Computed values

1. Sr3Pd2As2(001) slab (Immm, orthorhombic): DFT (r2SCAN) workfunction 2.0 eV
2. tetragonal lead tin fluoride: r²SCAN+rVV10 net magnetization 0.0 μ_B/atom
3. ordered K0.5Li0.5SbO3(11-20) slab (R3, rhombohedral): DD-RSH-CAM, with the vacuum from r²SCAN+rVV10 DD-RSH-CAM ionization potential 8.30 eV, EA (DD-RSH-CAM) 4.34 eV
4. IrPtBe2 (Fm-3m, cubic): DFT (PBE) ρ 15.07 g cm⁻³, formation energy with respect to competing phases -55 meV/atom, cohesive energy of the solid 5.78 eV atom⁻¹, N(EF) 0.19 per eV per atom